hexagonal ZrNiP [P6₃/mmc], wavelength: 633, thickness: 10
functional: r²SCAN
minimum ħω_p over polarizations: 3.93 eV
633 nm reflectivity: 44 %
LSPR quality factor −ε′/ε″ (λ = 633 nm): 0.00
L*: 71
red–green coordinate a*: 0.00
yellowness (b*): 3

Re7B3 [P63mc], wavelength: 633, thickness: 10
functional: r²SCAN
minimum ħω_p over polarizations: 3.09 eV
633 nm reflectivity: 60 %
LSPR quality factor −ε′/ε″ (λ = 633 nm): 0.00
L*: 80
red–green coordinate a*: 1
yellowness (b*): 4

monoclinic Ta₃Co₂B₃Te [C2/m], wavelength: 633, thickness: 10
functional: r2SCAN+rVV10
minimum ħω_p over polarizations: 0.71 eV
intermediate-to-maximum principal plasma frequency ratio: 0.61
633 nm reflectivity: 51 %
LSPR quality factor −ε′/ε″ (λ = 633 nm): 0.00
L*: 77
red–green coordinate a*: -1

tetragonal ThTc₂Ru₂B₄ [P4₂], wavelength: 633, thickness: 10
functional: r²SCAN
minimum ħω_p over polarizations: 1.76 eV
633 nm reflectivity: 51 %
LSPR quality factor −ε′/ε″ (λ = 633 nm): 0.00
L*: 77
red–green coordinate a*: -1
yellowness (b*): -1

orthorhombic Sc₃CoC₄H [Immm], wavelength: 633, thickness: 10
functional: r²SCAN
minimum ħω_p over polarizations: 1.32 eV
633 nm reflectivity: 49 %
LSPR quality factor −ε′/ε″ (λ = 633 nm): 0.09
L*: 71
red–green coordinate a*: 6
yellowness (b*): 3